Computed values

We ran WC on the (10-10) surface of trigonal CuAl3 (space group P-3m1) (7.3 Å thin film) (remark: doubtful: it includes the strain energy of another functional's geometry) and found that its surface energy is 0.74 J/m².
We ran DFT (PBEsol) on rhombohedral AlGaO3 (space group R3c) and found that its volume is 9.1 Å³ per atom.
We ran DFT (PBEsol) on O_N (site 3 of 4) in hexagonal TaW2N3 (space group P-6m2) (5.56% O substitution) and found that its density of states within about 0.4 eV of the Fermi level is 0.374 states/eV per atom.
We ran PBE+D3(BJ) on a nanosheet of trigonal HfSSe (space group P3m1) (2-layer slab) and found that its electron affinity is 5.04 eV.